First-principles data

[r2SCAN meta-GGA] 4H-SiC in P63mc, P on Si's site next to interstitial H, in its lowest form at each charge (remark: the pair may not be bound; its two charges lie on unlike sites or axes; not checked against measurements): transition level above valence band (+2/0) = 0.92 eV, pressure coefficient of the transition level's height above the valence band (+2/0) = 1 meV/GPa, pressure coefficient of the transition level's depth below the conduction band (+2/0) = 2 meV/GPa
[HSE06 hybrid DFT] hexagonal La2O3 in P-3m1, N on O's site next to a vacancy of La, in its lowest form at each charge (remark: not checked against measurements): transition level above valence band (+2/+1) = 2.39 eV, pressure coefficient of the transition level's height above the valence band (+2/+1) = -29 meV/GPa, pressure coefficient of the transition level's depth below the conduction band (+2/+1) = 34 meV/GPa
[HSE06 on r2SCAN geometries] amorphous Si3N4 with one added Cu atom, mean over cells' lowest sites (remark: not checked against measurements; a learned potential made the glass; the guest binds to a flaw of the glass in some cells; a charge between them is left out, as it didn't stay on the guest): transition level above valence band (+1/-1) = 2.57 eV
[HSE06 hybrid DFT] α-aluminum trifluoride in R-3c, Al-site Ta (Ta_{Al}) (remark: spin-orbit coupling matters here, and is left out; less sure for a partly filled d or f shell; the host's gap may be too narrow): transition level above valence band (+2/+1) = 4.74 eV, transition level below conduction band (+2/+1) = 5.79 eV, transition level above valence band (+1/0) = 6.99 eV, transition level below conduction band (+1/0) = 3.54 eV, transition level above valence band (0/-1) = 9.31 eV, transition level below conduction band (0/-1) = 1.23 eV
[DD-RSH-CAM] alpha-quartz GeO2 in P3121, interstitial Cu (remark: a lower state may be missing; less sure for a partly filled d or f shell; the host's gap may be too wide; this method missed its lab check): transition level above valence band (+2/+1) = 4.81 eV, transition level below conduction band (+2/+1) = 3.85 eV, transition level above valence band (+1/0) = 8.19 eV, transition level below conduction band (+1/0) = 0.48 eV
[DD-r2SCAN] wurtzite gallium(III) nitride, pair made of N-site As and the Ga vacancy (As_{N}–V_{Ga}), net spin 1 μB at charge -2 and 0 μB at charge -3: transition level above valence band (-2/-3) = 3.21 eV, transition level below conduction band (-2/-3) = 0.48 eV
[HSE06 hybrid DFT] ferroelectric lithium metatantalate, C interstitial (C_{i}) (remark: a lower state may be missing; the host's gap is unsure; this method missed its lab check): transition level above valence band (+4/+2) = 3.85 eV, transition level below conduction band (+4/+2) = 1.63 eV, transition level above valence band (+2/0) = 3.91 eV, transition level below conduction band (+2/0) = 1.58 eV
[HISS] wurtzite aluminium nitride in P63mc, pair made of Al-site Y and the Al vacancy (Y_{Al}–V_{Al}), net spin 1 μB at charge -2 and 0 μB at charge -3, in a metastable form at charge -2 (remark: this method missed its lab check): transition level above valence band (-2/-3) = 3.15 eV, transition level below conduction band (-2/-3) = 3.46 eV